Crystal, System, Theory, Remark, Result
gas-phase dissociation Co(NMe2)⁺ → Co + NMe2⁺, -, ωB97M-V//ωB97X-D3(BJ), "not checked against measurements; a ground state's spin is unsure; the ion is taken intact, though it has a lower isomer", dissociation energy at 0 K 4.51 eV
tetragonal (P42/nmc) Hf0.5Zr0.5O2 doped with W on 12.5% of the cation sites and charge-compensating vacancies on 6.25% of the cation sites, "fully relaxed, single Zr14Hf12W4O64 SQS", LDA, "the same calculation in r2SCAN+rVV10 missed its lab check; the polar phase is strongly distorted; the tetragonal cell is distorted, and is tetragonal only on average", energy relative to the polar Pca21 phase -25.7 meV per formula unit